First-principles data

At the r2SCAN+rVV10 level, the etch step (*O)3Si(OCH3) + HF(g) + NH3(g) → (*O)3SiF + CH3OH(g) + NH3(g) (HF replacing OCH3, with NH3 as the proton's relay) on α-cristobalite SiO₂(101) at 4.9 OCH₃/nm² (1.63 nm² cell) (remark: not checked against measurements) shows an energy of co-adsorption of both molecules prior to reaction (exothermic negative) of -1.15 eV, an energy of the separated products relative to the separated reactants of -0.28 eV, a reaction energy ΔEr (free reactants to adsorbed products, desorption excluded) of -1.11 eV and a total desorption energy of the two gaseous products of 0.83 eV. At the r2SCAN meta-GGA level, N on O's site near the interface of amorphous HfO2 on amorphous InGaZn4O7 (1.7 Å into the amorphous HfO2 from interface 2, at a site bonded to 3 Hf) (remark: one site in one model; includes a wider rearrangement of the stack; not converged with the cell's size; the same calculation in HSE06 missed its lab check) shows a defect effective U parameter centered on charge state +4 of 0.67 eV. At the HSE06 on r2SCAN geometries level, crystalline silicon (Fd-3m) doped to 1.5×10²¹ cm⁻³ with substitutional vanadium (3.12 atomic percent) (periodic array of neutral dopants, at the undoped r2SCAN lattice, no spin-orbit coupling) (remark: not checked against measurements; its carriers are neither clearly free nor bound; the valence band edge is ill-defined) shows a mean energy of the minority-spin V d level in the valence band (above the valence band edge) of -0.11 eV, a bottom of the minority-spin V d level in the valence band (above the valence band edge) of -0.12 eV, a top of the minority-spin V d level in the valence band (above the valence band edge) of -0.08 eV, a filling of the minority-spin V d level in the valence band of 55 % and a share on V of the minority-spin V d level in the valence band of 26 %. According to rev-vdW-DF2, stepped Ru(101̄5) with one Ru atom at a depth of 0.8 Å replaced by H (H sits at the side of the vacancy, whose formation is included) (remark: metastable, as the impurity lies lower away from the site) has a perpendicular height of hydrogen measured from the outermost atoms of the clean surface of -0.14 Å, an off-site relaxation distance of hydrogen of 1.86 Å, a minimum H–Ru interatomic distance of 1.80 Å, a net Bader charge of H of -0.23 e and a maximum host-atom displacement Δr_max of 0.08 Å. At the HSE06 hybrid DFT level, a nearest-neighbor Be(B)–Mg(B) pair in zinc blende BN (in its lowest form at each charge) (remark: not checked against measurements) shows a relaxation volume in charge state 0 of 12.2 Å^3, a biaxial strain coefficient of the defect formation energy ((001) plane, tensile positive), lowest value over all orientations, charge state 0 of -532 meV/%, a biaxial strain coefficient of the defect formation energy ((001) plane, tensile positive), highest value over all orientations, charge state 0 of -413 meV/%, a rate of change of the formation energy with uniaxial-stress tensile strain along [110], q = 0, lowest value over orientations of -277 meV/% and a strain derivative of the defect formation energy for uniaxial stress along [110] (tensile strain positive), charge state 0, maximum over defect orientations of -169 meV/%. At the r2SCAN meta-GGA level, interstitial C next to interstitial C in 4H-SiC in P63mc (4H polytype, charge +1, Cs symmetry, local vibrational mode: the 3rd highest of 4, shared by the defect's C and C) shows a change in harmonic wavenumber when both of the defect's carbon-12 atoms are replaced by carbon-13 of -32.9 cm-1. According to r2SCAN meta-GGA, an O atom (bonded to 1 In and 2 Ga; 2.61 Å from the defect) at an O vacancy holding one H (charge -1; as H on metal; the missing O was bonded to 3 Ga; nearest metals Ga at 1.6 Å, Ga at 1.7 Å, Ga at 2.1 Å, Ga at 3.4 Å and Ga at 3.5 Å) in amorphous InGaZnO_x (In/Ga/Zn molar ratio 1/4/1) (remark: such values missed their lab check; a learned potential made the glass; metals trap two of the electrons, and in HSE06 such forms are almost never as stable as charge +1) has a C_Q (e²qQ/h) of ¹⁷O of 5.10 MHz and an EFG asymmetry parameter η of 0.20. At the r2SCAN+rVV10 level, CH₄ adsorption on clean P4_2/mnm GeO₂(110) (coverage 0.93 per nm², intact) shows a q_ads (Bader, net) of 0.02 e and a vacuum level shift upon adsorption of -0.21 eV. At the LAK on r2SCAN geometries level, F-43m GaSb with [C_Ga] = 1.1×10²¹ cm⁻³ (6.25% of Ga sites) (periodic array of neutral dopants, at the undoped r2SCAN+rVV10 lattice, no spin-orbit coupling) (remark: not checked against measurements; its carriers are neither clearly free nor bound; the conduction band edge is ill-defined) shows an energy change from undoped to doped crystal for the lowest majority-spin sublevel of the conduction band minimum of -0.988 eV, a spectral weight of the lowest sublevel of the split conduction band edge (majority spin) of 51 %, a doping-induced shift of the second-lowest sublevel of the split conduction band edge (majority spin) of 0.505 eV, a majority-spin spectral weight of the second-lowest level of the split bottom of the conduction band of 31 %, a majority-spin ΔECB of the third-lowest split conduction band edge level on doping of 0.909 eV and a majority-spin weight of the third-lowest level split from the CBM of 14 %. According to r2SCAN meta-GGA, an In atom (bonded to 5 O at 2.02 to 2.44 Å) in amorphous InGaZnO_x (In/Ga/Zn molar ratio 3/2/1) (defect-free, quenched sample 4) (remark: such values missed their lab check, which had only other elements; a learned potential made the glass) has a ¹¹⁵In quadrupolar coupling constant C_Q of -132 MHz and an EFG asymmetry parameter η of 0.81. According to harmonic transition-state theory on RPBE//rev-vdW-DF2, HCOOH* dissociation to HCOO* and H* on the Mo(321) surface at a Cp precoverage of 2.4 nm⁻² (1.67 nm² cell) (remark: the layer has a lower arrangement that the search missed) has a log10(k1/s⁻¹), forward step, T = 200 °C of 10.5, a log10(k1/s⁻¹), forward step, T = 300 °C of 11.0, a log10(k1/s⁻¹), forward step, T = 400 °C of 11.3 and a log10 of the site-normalized backward rate constant in s⁻¹ at unit coverages, 300 °C of -1.6. According to r2SCAN meta-GGA, P on W's site in amorphous W50Si20N30 (mean over sites) (remark: not checked against measurements; a learned potential made the glass) has a substitution energy relative to bulk P and bulk W of 1.25 eV.